Relaxed structures from a DFT study of an O vacancy near the interface of orthorhombic HfO2(100) on amorphous Al2O3

They can include metastable forms and reference structures, such as a clean host or a free molecule. Learned potentials proposed many of the starting structures, and made any amorphous part.

A periodic cell (Al54Hf50O180, charge +2), relaxed in r2SCAN:
284
Lattice="11.2608 0 0 0.0512 11.2991 0 0 0 24.4026" pbc="T T T"
O 7.075 3.915 -0.002
O 4.546 10.777 0.048
O 6.243 1.541 0.08
O 1.337 3.423 0.135
O 3.618 8.176 0.132
O 8.48 6.126 0.154
O 7.326 8.803 0.204
O 4.664 4.474 0.258
O 10.04 10.117 0.41
O 11.025 6.285 0.478
O 9.085 2.24 0.584
O 1.853 10.975 0.576
Hf 6.496 10.979 0.899
Hf 4.092 6.348 1.037
Hf 1.905 1.699 1.126
Hf 8.815 4.277 1.114
Hf 10.837 8.149 1.082
Hf 5.548 2.973 1.439
Hf 1.092 5.048 1.391
Hf 3.365 9.803 1.388
Hf 7.407 7.236 1.507
Hf 9.884 0.641 1.563
O 3.77 1.794 1.799
O 8.183 10.938 2.004
O 10.573 4.25 2.197
O 5.754 6.341 2.311
O 9.285 7.936 2.305
O 5.135 10.134 2.406
O 0.445 1.168 2.496
O 7.301 3.415 2.523
O 2.769 5.633 2.549
O 6.047 1.198 2.69
O 1.615 3.382 2.737
O 3.506 8.12 2.727
O 8.251 5.688 2.763
O 0.414 6.896 2.806
O 10.639 10.155 2.825
O 2.662 10.855 3.09
O 4.891 3.94 3.182
O 7.079 8.543 3.161
O 9.398 1.777 3.251
Hf 4.351 0.614 3.715
Hf 8.809 9.646 3.683
Hf 11.109 2.9 3.793
Hf 6.548 5.108 3.847
Hf 9.84 6.333 3.997
Hf 2.092 7.325 3.961
Hf 7.539 1.828 4.068
Hf 3.098 4.023 4.099
Hf 5.285 8.562 4.073
Hf 0.837 10.899 4.099
O 3.167 1.982 4.592
O 1.044 8.894 4.599
O 7.724 11.071 4.629
O 10.001 4.362 4.686
O 5.407 6.553 4.726
O 9.238 8.055 4.997
O 0.143 1.308 5.133
O 2.444 5.746 5.139
O 4.674 10.322 5.063
O 6.912 3.543 5.16
O 5.775 1.28 5.34
O 8.087 5.826 5.325
O 1.312 3.526 5.368
O 3.563 8.042 5.417
O 10.335 10.333 5.384
O 11.239 6.581 5.613
O 8.794 2.038 5.831
O 4.33 4.243 5.829
O 6.576 8.804 5.78
O 2.099 11.067 5.834
Hf 10.975 8.609 6.346
Hf 1.945 1.785 6.407
Hf 8.702 4.079 6.403
Hf 6.488 10.844 6.364
Hf 4.235 6.303 6.45
Hf 9.935 0.616 6.714
Hf 5.484 2.84 6.749
Hf 0.957 5.101 6.724
Hf 7.733 7.391 6.693
Hf 3.247 9.652 6.734
O 6.081 6.209 7.245
O 3.771 1.689 7.282
O 10.53 3.961 7.285
O 1.528 8.528 7.256
O 8.283 10.753 7.28
O 0.471 1.101 7.719
O 2.726 5.616 7.7
O 9.522 7.906 7.674
O 7.254 3.392 7.759
O 5.048 10.149 7.76
O 6.133 1.123 8.004
O 1.604 3.363 8.022
O 8.428 5.639 7.954
O 3.892 7.896 7.989
O 10.622 10.146 7.983
O 0.374 6.266 8.39
O 7.169 8.46 8.438
O 9.378 1.731 8.476
O 4.894 3.961 8.47
O 2.697 10.731 8.491
Hf 4.382 0.557 9.029
Hf 11.069 2.833 9.036
Hf 6.616 5.119 9.008
Hf 2.119 7.348 8.985
Hf 8.832 9.67 9.045
Hf 9.853 6.347 9.334
Hf 0.828 10.762 9.283
Hf 7.578 1.826 9.416
Hf 3.094 3.979 9.36
Hf 5.38 8.531 9.389
O 5.352 6.486 9.803
O 3.176 1.932 9.901
O 0.929 8.746 9.885
O 7.692 11.096 9.946
O 10.023 4.323 9.971
O 2.416 5.712 10.215
O 0.183 1.185 10.283
O 6.959 3.562 10.355
O 9.265 8.076 10.365
O 8.029 5.845 10.516
O 4.724 10.29 10.475
O 3.507 8.021 10.626
O 10.268 10.376 10.59
O 5.714 1.318 10.677
O 1.3 3.451 10.697
O 6.739 8.843 10.995
O 8.839 2.01 11.153
O 4.324 4.217 11.192
O 11.069 6.568 11.159
O 2.082 10.864 11.167
Hf 1.87 1.542 11.498
Hf 8.593 4.135 11.64
Hf 4.083 6.253 11.597
Hf 11.017 8.703 11.617
Hf 6.49 10.812 11.682
Hf 0.799 5.018 11.887
Hf 7.848 7.38 11.935
Hf 9.966 0.598 12.149
Hf 3.378 9.504 12.082
Hf 5.332 2.736 12.178
O 5.887 6.778 12.313
O 10.405 4.069 12.636
O 3.415 1.936 12.706
O 2.372 5.872 12.713
O 1.49 8.487 12.749
O 8.388 10.619 12.665
O 0.401 1.603 12.909
O 7.092 3.389 12.95
O 8.316 5.681 13.073
O 9.647 8.05 13.087
O 5.195 9.783 13.148
O 11.052 10.295 13.081
O 6.117 0.932 13.18
O 3.803 7.68 13.378
O 7.363 8.204 13.822
O 9.386 1.925 13.902
Al 10.929 2.932 13.932
O 1.374 3.824 13.893
Al 5.602 7.749 13.861
O 2.849 10.406 13.865
Al 2.106 7.126 14.009
Al 2.899 2.847 14.146
O 4.418 3.756 14.082
Al 8.644 9.47 14.052
Al 1.18 9.878 14.163
Al 7.881 2.703 14.351
O 0.324 6.322 14.405
Al 7.655 5.717 14.709
Al 10.156 7.318 14.69
Al 6.376 0.339 14.808
O 5.903 6.052 14.757
Al 4.191 9.926 14.972
Al 4.464 5.122 15.156
O 7.762 10.525 15.241
O 2.757 5.785 15.333
O 1.577 8.384 15.256
O 8.044 4.124 15.405
Al 0.974 4.927 15.373
O 9.999 9.008 15.375
O 6.939 1.82 15.503
O 2.398 2.045 15.525
O 5.22 8.487 15.45
O 10.768 3.841 15.564
O 0.764 10.934 15.611
O 8.915 6.555 15.707
O 5.058 11.278 15.789
Al 1.715 0.85 16.49
O 3.194 9.945 16.494
Al 9.338 3.987 16.623
Al 10.966 9.923 16.567
O 4.432 4.824 16.91
Al 6.082 8.095 16.946
Al 2.202 8.611 16.912
Al 8.172 10.264 16.937
Al 7.294 1.975 17.192
O 9.044 2.323 17.228
O 1.154 5.221 17.199
O 7.825 8.585 17.289
Al 2.92 5.641 17.424
O 6.624 6.409 17.35
O 9.775 10.866 17.442
Al 4.348 10.943 17.469
Al 8.523 6.844 17.588
O 0.518 1.374 17.719
O 3.097 7.365 17.729
O 7.274 0.287 17.781
O 0.715 9.134 17.796
O 2.842 0.664 17.876
Al 5.917 4.826 17.866
O 5.324 9.365 17.875
O 6.43 3.178 17.999
O 8.94 5.052 17.976
Al 10.11 1.227 18.118
O 10.265 7.122 18.29
Al 0.23 5.837 18.59
O 5.038 0.134 19.082
Al 1.662 1.096 19.162
O 3.094 5.344 19.256
Al 0.058 8.317 19.304
Al 6.925 0.065 19.504
O 1.224 6.992 19.479
O 5.787 4.946 19.628
O 7.857 6.791 19.64
Al 4.98 9.278 19.575
O 10.119 2.089 19.714
O 1.647 2.846 19.723
Al 3.058 7.248 19.708
O 10.798 4.734 19.787
O 4.948 7.516 19.839
O 3.189 9.207 19.818
Al 9.003 5.151 19.927
O 0.543 11.155 19.974
O 9.79 8.917 20.105
O 8.711 0.146 20.161
O 4.41 2.822 20.242
Al 3.025 3.888 20.2
O 6.768 1.627 20.339
Al 6.201 6.447 20.318
Al 4.426 1.084 20.418
Al 0.051 3.178 20.375
Al 6.229 3.373 20.359
O 8.091 3.724 20.356
O 6.485 9.899 20.377
O 2.744 0.578 20.554
Al 8.554 1.97 20.641
Al 10.24 10.573 20.679
Al 2.041 10.218 20.756
Al 8.739 7.729 20.882
O 0.813 8.912 21.02
O 9.298 6.17 21.521
O 3.055 7.159 21.794
O 5.013 0.33 21.944
O 2.476 4.304 21.902
O 0.177 2.743 22.09
O 6.372 6.245 22.05
O 7.862 8.604 22.129
Al 6.313 10.299 22.097
O 6.11 3.521 22.209
O 8.672 2.046 22.423
O 0.434 6.422 22.434
O 2.781 10.075 22.437
O 10.367 10.401 22.434
Al 0.246 8.18 22.512
O 5.318 8.879 22.541
Al 2.085 5.921 22.593
Al 3.612 8.526 22.782
Al 1.759 2.981 22.867
Al 3.641 0.186 23.062
Al 6.581 7.746 23.103
Al 7.152 2.487 23.265
Al 9.975 6.022 23.27
O 7.472 10.857 23.33
O 2.726 1.633 23.405
Al 10.13 2.481 23.418
Al 5.997 4.964 23.365
O 9.921 7.988 23.438
Al 8.849 9.57 23.438
O 9.916 4.242 23.706
Al 0.315 10.646 23.884
O 0.923 8.893 24.003
O 11.155 1.107 24.205
O 2.388 5.851 24.338
O 5.865 6.655 24.314

A periodic cell (Al54Hf50O180, charge -1, net moment 1 μB), relaxed in r2SCAN:
284
Lattice="11.2608 0 0 0.0512 11.2991 0 0 0 24.4026" pbc="T T T"
O 7.105 3.979 0.031
O 6.184 1.612 0.092
O 3.586 8.172 0.102
O 7.487 8.655 0.104
O 4.48 10.749 0.137
O 1.401 3.355 0.213
O 4.672 4.473 0.204
O 8.602 6.1 0.168
O 10.058 10.01 0.4
O 8.941 2.19 0.493
O 11.111 6.463 0.518
O 1.771 10.899 0.54
Hf 6.375 11.088 0.944
Hf 4.108 6.388 1.044
Hf 1.945 1.583 1.196
Hf 8.836 4.25 1.153
Hf 11.173 8.271 1.344
Hf 1.084 5.046 1.4
Hf 9.825 0.605 1.523
Hf 5.527 3.082 1.451
Hf 7.522 7.197 1.504
Hf 3.178 9.654 1.533
O 3.826 1.909 1.798
O 8.128 10.871 1.963
O 10.606 4.078 2.099
O 5.915 6.101 2.188
O 0.359 1.173 2.437
O 9.415 7.914 2.413
O 2.795 5.592 2.513
O 5.037 10.188 2.51
O 7.313 3.418 2.554
O 3.9 7.907 2.645
O 6.077 1.211 2.67
O 1.626 3.36 2.802
O 8.343 5.657 2.786
O 10.551 10.214 2.835
O 0.368 6.525 3.039
O 2.634 11.241 2.965
O 7.066 8.503 3.113
O 9.353 1.749 3.21
O 4.894 3.928 3.257
Hf 4.36 0.7 3.684
Hf 2.116 7.473 3.69
Hf 8.771 9.627 3.674
Hf 11.101 2.855 3.763
Hf 6.573 5.124 3.848
Hf 0.879 10.743 4.019
Hf 7.537 1.851 4.065
Hf 3.06 4.096 4.108
Hf 9.844 6.366 4.057
Hf 5.284 8.657 4.075
O 0.858 8.753 4.649
O 7.685 11.066 4.622
O 3.211 2.05 4.663
O 9.964 4.316 4.654
O 5.421 6.59 4.678
O 0.179 1.261 5.085
O 2.389 5.84 5.112
O 9.149 8.086 5.081
O 4.655 10.41 5.107
O 6.916 3.546 5.181
O 5.794 1.319 5.35
O 3.547 8.118 5.341
O 1.293 3.539 5.39
O 8.053 5.82 5.36
O 10.309 10.325 5.398
O 8.813 2.032 5.822
O 11.03 6.532 5.825
O 6.555 8.835 5.811
O 2.084 11.017 5.786
O 4.315 4.307 5.859
Hf 1.939 1.773 6.345
Hf 8.715 4.085 6.379
Hf 4.194 6.361 6.363
Hf 10.942 8.599 6.378
Hf 6.482 10.878 6.359
Hf 9.959 0.606 6.672
Hf 5.465 2.874 6.722
Hf 0.962 5.134 6.693
Hf 7.716 7.402 6.689
Hf 3.26 9.664 6.718
O 6.038 6.232 7.244
O 3.761 1.686 7.287
O 10.529 3.962 7.294
O 1.522 8.543 7.275
O 8.279 10.77 7.291
O 0.471 1.103 7.705
O 2.733 5.647 7.699
O 9.483 7.924 7.749
O 7.245 3.403 7.75
O 5.05 10.168 7.785
O 6.129 1.145 8.003
O 1.609 3.37 8.019
O 8.414 5.646 7.962
O 3.889 7.922 7.966
O 10.615 10.155 7.995
O 0.385 6.262 8.449
O 9.379 1.74 8.477
O 4.892 3.949 8.493
O 7.151 8.475 8.459
O 2.692 10.753 8.49
Hf 4.376 0.582 9.009
Hf 11.066 2.85 9.005
Hf 6.596 5.136 8.981
Hf 2.115 7.361 8.969
Hf 8.823 9.68 9.035
Hf 3.078 4.003 9.332
Hf 9.84 6.366 9.323
Hf 0.826 10.772 9.269
Hf 7.577 1.845 9.388
Hf 5.362 8.549 9.377
O 5.338 6.5 9.812
O 3.18 1.955 9.909
O 0.927 8.759 9.899
O 7.681 11.112 9.949
O 10.018 4.331 9.978
O 2.422 5.725 10.22
O 0.186 1.193 10.277
O 6.961 3.575 10.348
O 9.254 8.094 10.391
O 8.016 5.858 10.515
O 4.716 10.309 10.487
O 3.499 8.039 10.631
O 10.264 10.388 10.592
O 5.708 1.335 10.672
O 1.296 3.465 10.69
O 6.715 8.849 11.012
O 8.835 2.02 11.157
O 4.322 4.232 11.213
O 11.054 6.583 11.18
O 2.085 10.877 11.175
Hf 1.875 1.559 11.481
Hf 8.591 4.148 11.621
Hf 4.079 6.264 11.593
Hf 11.01 8.712 11.614
Hf 6.49 10.823 11.666
Hf 0.793 5.03 11.874
Hf 7.841 7.387 11.932
Hf 9.973 0.609 12.127
Hf 3.38 9.52 12.082
Hf 5.332 2.743 12.162
O 5.882 6.77 12.33
O 10.4 4.079 12.638
O 3.41 1.948 12.714
O 2.357 5.895 12.708
O 8.391 10.629 12.656
O 1.485 8.497 12.761
O 0.406 1.615 12.899
O 7.089 3.396 12.946
O 8.312 5.685 13.075
O 9.643 8.054 13.094
O 11.048 10.305 13.082
O 6.11 0.935 13.167
O 5.19 9.795 13.169
O 3.805 7.688 13.394
O 7.358 8.218 13.811
O 9.399 1.924 13.896
Al 10.934 2.939 13.923
O 1.371 3.847 13.872
Al 5.608 7.745 13.873
O 2.846 10.412 13.871
Al 2.103 7.134 14.014
Al 8.649 9.474 14.036
Al 2.888 2.861 14.145
O 4.412 3.756 14.11
Al 1.179 9.88 14.161
Al 7.896 2.703 14.33
O 0.315 6.328 14.429
Al 7.669 5.699 14.719
Al 10.142 7.318 14.702
Al 6.372 0.331 14.791
O 5.918 6.043 14.783
Al 4.197 9.92 14.97
Al 4.464 5.126 15.175
O 7.755 10.513 15.223
O 2.757 5.79 15.326
O 1.577 8.389 15.264
O 8.085 4.105 15.403
Al 0.979 4.926 15.374
O 10.002 9.011 15.369
O 6.962 1.808 15.469
O 2.327 2.096 15.529
O 5.237 8.484 15.464
O 10.783 3.823 15.572
O 0.759 10.942 15.604
O 8.892 6.571 15.711
O 5.046 11.292 15.773
Al 1.636 0.9 16.493
O 3.22 9.917 16.494
Al 10.971 9.92 16.563
Al 9.357 3.942 16.652
O 4.425 4.843 16.93
Al 2.211 8.608 16.92
Al 8.172 10.254 16.919
Al 6.08 8.102 16.974
Al 7.295 1.972 17.161
O 1.167 5.21 17.199
O 9.042 2.294 17.29
O 7.817 8.584 17.294
O 6.62 6.419 17.411
O 9.767 10.837 17.422
Al 2.919 5.638 17.457
Al 4.327 10.97 17.463
Al 8.53 6.852 17.641
O 7.247 0.28 17.716
O 0.447 1.364 17.743
O 3.105 7.359 17.74
O 2.784 0.656 17.835
O 0.732 9.151 17.793
O 6.411 3.188 17.902
Al 5.911 4.827 17.897
O 5.322 9.389 17.893
O 8.977 5.053 17.97
O 10.297 7.145 18.219
Al 10.049 1.154 18.251
Al 0.217 5.842 18.567
O 5.029 0.272 19.006
Al 1.633 1.096 19.153
O 3.106 5.335 19.282
Al 0.048 8.323 19.287
Al 6.875 0.109 19.435
O 1.222 6.99 19.458
Al 4.987 9.225 19.588
O 1.671 2.853 19.71
O 5.826 4.931 19.66
O 7.965 6.789 19.698
Al 3.06 7.23 19.743
O 10.171 2.133 19.78
O 10.822 4.745 19.775
O 4.984 7.479 19.838
O 3.207 9.188 19.822
O 8.775 0.196 19.943
Al 9.011 5.13 19.948
O 0.524 11.142 19.956
O 9.786 8.878 20.111
Al 3.048 3.871 20.227
O 4.437 2.82 20.299
O 8.081 3.696 20.288
Al 6.29 6.451 20.319
O 6.428 9.98 20.333
Al 4.422 1.071 20.442
O 6.788 1.615 20.354
Al 0.101 3.216 20.419
O 2.737 0.564 20.504
Al 6.246 3.368 20.451
Al 8.574 1.986 20.622
Al 2.044 10.215 20.745
Al 10.215 10.548 20.658
O 0.822 8.908 20.984
Al 8.883 7.676 21.147
O 9.27 5.958 21.566
O 3.037 7.149 21.773
O 2.528 4.26 21.927
O 4.99 0.292 21.955
O 7.713 8.702 22.029
O 0.24 2.761 22.122
O 6.399 6.247 22.054
Al 6.334 10.259 22.092
O 6.197 3.511 22.26
O 8.714 2.066 22.387
O 0.475 6.311 22.417
Al 0.292 8.068 22.428
O 2.76 10.072 22.417
O 10.258 10.52 22.406
O 5.272 8.879 22.527
Al 2.138 5.871 22.614
Al 3.576 8.529 22.789
Al 1.807 2.959 22.947
O 9.831 7.955 22.851
Al 3.651 0.129 23.122
Al 6.557 7.765 23.097
Al 10.026 5.988 23.294
O 2.732 1.572 23.426
Al 7.267 2.5 23.378
Al 10.16 2.463 23.415
Al 6.016 4.977 23.382
Al 8.829 9.537 23.43
O 7.411 10.848 23.4
O 10.026 4.216 23.785
Al 0.255 10.612 23.829
O 0.821 8.849 23.887
O 11.09 1.076 24.195
O 2.428 5.796 24.331
O 5.862 6.679 24.302

A periodic cell (Al54Hf50O180, charge -2), relaxed in r2SCAN:
284
Lattice="11.2608 0 0 0.0512 11.2991 0 0 0 24.4026" pbc="T T T"
O 6.187 1.588 0.105
O 7.072 3.965 0.052
O 8.548 6.144 0.112
O 3.604 8.175 0.124
O 7.389 8.741 0.108
O 4.503 10.723 0.073
O 1.349 3.454 0.16
O 4.653 4.464 0.245
O 10.064 10.088 0.372
O 8.951 2.215 0.498
O 11.083 6.489 0.48
O 1.819 10.979 0.541
Hf 6.403 11.051 0.95
Hf 1.9 1.715 1.135
Hf 8.795 4.304 1.135
Hf 4.114 6.383 1.063
Hf 11.16 8.328 1.327
Hf 5.506 3.031 1.483
Hf 1.041 5.11 1.492
Hf 7.534 7.252 1.498
Hf 3.211 9.718 1.48
Hf 9.835 0.636 1.564
O 3.8 1.754 1.791
O 8.148 10.918 1.951
O 10.54 4.181 2.143
O 5.898 6.181 2.224
O 9.324 8.073 2.204
O 0.439 1.147 2.492
O 5.097 10.188 2.462
O 7.301 3.433 2.562
O 2.782 5.661 2.558
O 6.071 1.219 2.697
O 1.738 3.271 2.653
O 3.821 8.014 2.721
O 8.351 5.709 2.766
O 10.581 10.208 2.837
O 0.338 6.837 2.889
O 7.064 8.511 3.135
O 9.385 1.756 3.226
O 4.85 3.947 3.223
O 2.676 10.877 3.158
Hf 4.358 0.645 3.706
Hf 2.121 7.46 3.748
Hf 8.808 9.542 3.672
Hf 11.203 2.947 3.774
Hf 6.606 5.12 3.833
Hf 10.076 5.941 4.009
Hf 7.566 1.821 4.074
Hf 3 4.099 4.092
Hf 5.311 8.627 4.088
Hf 0.82 10.863 4.07
O 3.174 1.986 4.626
O 7.683 11.022 4.601
O 9.755 4.041 4.694
O 5.44 6.57 4.7
O 0.993 8.848 4.658
O 0.14 1.292 5.144
O 2.422 5.853 5.143
O 9.2 8.05 5.062
O 4.675 10.36 5.117
O 6.867 3.522 5.189
O 5.769 1.28 5.35
O 1.355 3.469 5.424
O 8.084 5.755 5.365
O 3.567 8.094 5.37
O 10.328 10.323 5.394
O 11.073 6.501 5.781
O 6.577 8.799 5.827
O 8.684 1.923 5.907
O 4.283 4.265 5.855
O 2.073 11.026 5.853
Hf 10.939 8.569 6.313
Hf 6.504 10.849 6.342
Hf 1.958 1.738 6.391
Hf 8.66 4.017 6.428
Hf 4.216 6.327 6.377
Hf 7.775 7.359 6.636
Hf 9.951 0.588 6.693
Hf 5.454 2.85 6.71
Hf 0.981 5.098 6.67
Hf 3.248 9.637 6.722
O 6.061 6.192 7.244
O 3.775 1.664 7.298
O 10.532 3.928 7.276
O 1.518 8.496 7.273
O 8.29 10.717 7.296
O 0.471 1.087 7.749
O 2.743 5.616 7.712
O 9.517 7.889 7.736
O 7.212 3.373 7.794
O 5.052 10.14 7.784
O 6.138 1.109 8.005
O 1.613 3.347 8.033
O 8.42 5.616 7.976
O 3.894 7.894 7.979
O 10.624 10.128 7.988
O 0.389 6.217 8.441
O 9.375 1.73 8.497
O 4.885 3.94 8.495
O 7.173 8.427 8.459
O 2.695 10.724 8.51
Hf 4.385 0.552 9.008
Hf 11.069 2.837 9.005
Hf 6.591 5.127 8.985
Hf 2.111 7.338 8.96
Hf 8.826 9.646 9.022
Hf 3.079 3.995 9.333
Hf 9.848 6.346 9.314
Hf 0.819 10.759 9.27
Hf 7.565 1.828 9.396
Hf 5.38 8.53 9.359
O 5.338 6.486 9.818
O 3.189 1.936 9.911
O 0.931 8.74 9.9
O 7.692 11.089 9.947
O 10.014 4.312 9.98
O 2.417 5.711 10.234
O 0.176 1.179 10.305
O 6.942 3.558 10.377
O 9.265 8.07 10.391
O 8.017 5.841 10.523
O 4.73 10.289 10.49
O 3.502 8.026 10.636
O 10.27 10.369 10.59
O 5.716 1.314 10.668
O 1.3 3.448 10.694
O 6.728 8.834 11.012
O 8.827 2.008 11.171
O 4.321 4.226 11.22
O 11.062 6.567 11.181
O 2.092 10.864 11.183
Hf 1.889 1.546 11.48
Hf 8.597 4.137 11.624
Hf 4.083 6.258 11.597
Hf 11.017 8.697 11.609
Hf 6.506 10.807 11.662
Hf 0.809 5.02 11.872
Hf 7.849 7.374 11.931
Hf 9.994 0.605 12.115
Hf 5.354 2.739 12.143
Hf 3.391 9.509 12.076
O 5.887 6.764 12.337
O 10.41 4.073 12.639
O 3.423 1.951 12.711
O 2.362 5.895 12.717
O 8.403 10.624 12.652
O 1.491 8.492 12.764
O 0.423 1.611 12.908
O 7.096 3.394 12.959
O 8.323 5.678 13.082
O 9.649 8.047 13.093
O 11.056 10.299 13.079
O 6.116 0.928 13.157
O 5.202 9.783 13.174
O 3.811 7.685 13.402
O 7.367 8.213 13.812
O 9.414 1.922 13.902
Al 10.946 2.936 13.925
O 1.378 3.852 13.876
Al 5.615 7.75 13.874
O 2.856 10.41 13.867
Al 2.107 7.137 14.017
Al 8.655 9.472 14.03
Al 2.898 2.865 14.139
O 4.417 3.763 14.117
Al 1.188 9.882 14.154
Al 7.915 2.705 14.334
O 0.319 6.333 14.44
Al 7.674 5.698 14.723
Al 10.142 7.318 14.702
Al 6.378 0.332 14.781
O 5.924 6.045 14.792
Al 4.203 9.924 14.968
Al 4.468 5.131 15.179
O 7.758 10.512 15.217
O 2.76 5.797 15.334
O 1.583 8.397 15.266
O 8.098 4.106 15.409
Al 0.984 4.931 15.377
O 10.005 9.012 15.365
O 6.972 1.806 15.46
O 2.329 2.1 15.522
O 5.242 8.488 15.469
O 10.793 3.824 15.579
O 0.763 10.948 15.596
O 8.892 6.577 15.714
O 5.002 0 15.768
Al 1.628 0.911 16.487
O 3.225 9.931 16.493
Al 10.972 9.928 16.553
Al 9.366 3.944 16.663
O 4.425 4.857 16.937
Al 2.214 8.625 16.92
Al 8.173 10.261 16.914
Al 6.078 8.114 16.983
Al 7.301 1.981 17.151
O 1.167 5.228 17.203
O 9.044 2.297 17.298
O 7.816 8.594 17.294
O 6.62 6.431 17.416
O 9.768 10.843 17.41
Al 2.921 5.661 17.456
Al 4.33 10.988 17.46
Al 8.531 6.863 17.642
O 7.246 0.288 17.706
O 0.438 1.381 17.737
O 3.111 7.38 17.738
O 2.781 0.673 17.827
O 0.734 9.17 17.788
O 6.418 3.205 17.877
Al 5.913 4.838 17.898
O 5.324 9.407 17.901
O 8.989 5.067 17.972
O 10.294 7.173 18.218
Al 10.041 1.15 18.274
Al 0.216 5.871 18.564
O 5.034 0.312 18.994
Al 1.631 1.126 19.141
O 3.109 5.365 19.282
Al 0.045 8.35 19.287
Al 6.875 0.139 19.426
O 1.223 7.02 19.451
Al 4.996 9.234 19.598
O 1.677 2.884 19.706
O 5.829 4.94 19.659
O 7.966 6.807 19.699
O 10.176 2.175 19.774
O 10.826 4.784 19.78
Al 3.058 7.253 19.753
O 4.986 7.489 19.837
O 3.214 9.211 19.821
O 8.802 0.236 19.902
O 0.525 11.171 19.932
Al 9.017 5.165 19.963
O 9.78 8.912 20.109
Al 3.052 3.907 20.231
O 6.807 1.644 20.343
O 4.437 2.847 20.305
O 8.084 3.734 20.307
Al 6.291 6.461 20.324
O 6.436 10.01 20.328
Al 4.414 1.098 20.433
Al 0.104 3.252 20.411
O 2.733 0.591 20.488
Al 6.25 3.389 20.477
Al 8.586 2.023 20.626
Al 2.048 10.243 20.737
Al 10.229 10.581 20.651
O 0.817 8.944 20.969
Al 8.883 7.71 21.154
O 9.284 6.004 21.569
O 3.027 7.189 21.788
O 4.983 0.32 21.939
O 2.526 4.321 21.919
O 7.696 8.702 22.035
O 0.229 2.8 22.109
O 6.389 6.242 22.053
Al 6.321 10.28 22.09
O 6.194 3.506 22.28
O 8.721 2.086 22.39
O 0.477 6.362 22.411
Al 0.294 8.118 22.429
O 2.758 10.113 22.409
O 10.288 10.594 22.392
O 5.258 8.888 22.492
Al 2.131 5.918 22.655
O 9.832 8.024 22.85
Al 3.567 8.566 22.81
Al 1.794 3.025 22.92
Al 3.644 0.179 23.118
Al 6.531 7.771 23.096
Al 10.031 6.029 23.309
O 7.436 10.892 23.344
O 2.746 1.651 23.388
Al 7.274 2.483 23.404
Al 10.16 2.504 23.426
Al 6.001 4.973 23.401
Al 8.824 9.591 23.427
O 9.989 4.252 23.778
Al 0.274 10.676 23.832
O 0.845 8.915 23.869
O 11.135 1.149 24.225
O 5.832 6.667 24.287
O 2.428 5.843 24.373
